First-principles data

| formula | space group | theory | remark | result |
|---|---|---|---|---|
| Cd3ZnS4 | Amm2 | r2SCAN | - | cell length a 4.055 Å; unit cell dimension b 8.146 Å; c-axis lattice parameter 11.55 Å; density 4.623 g/cc; avg. NN distance r_NN 2.440 Å |
| PdAu3 | I4/mmm, no. 139 | N12 | without LO-TO splitting | maximum zone-center phonon frequency (no LO-TO splitting) 170 cm-1 |
| pyrophanite (manganese(II) titanate) | R-3, no. 148 | vdW-DF-cx | - | magnetic moment 0.00 μ_B/atom |
| LaPdNiZn | R3m, no. 160 | HSE12s | - | DOS within ~0.2 eV of E_F 0.416 states/eV per atom; Fermi-surface average of v_F 4.937 10⁵ m/s |